Crystal & Symmetry & Method & Shear modulus of elasticity [GPa] & Elastic modulus (E) [GPa] \\
\hline
BaPd5 & P6/mmm & r2SCAN meta-GGA & 42 & 111 \\
Ta$_{2}$Ru$_{4}$CuGe & P4/mmm & r2SCAN meta-GGA & 112 & 294 \\